DFT results

compound  space group  theory  remark  mixing energy relative to LiO and NaO in the P6̄m2 structure [meV/atom]
rhombohedral NaLi₅O₆  No. 155  optB88-vdW  doubtful: the cell and its end members may not have kept one structure  54.88